When MgAl2TiO6 [P21, no. 4] is calculated with r2SCAN meta-GGA, the theoretical direct band gap is 3.90 eV.
We ran r2SCAN meta-GGA on MgInAlO4 [Pnma, no. 62] and found that its theoretical direct band gap is 3.14 eV.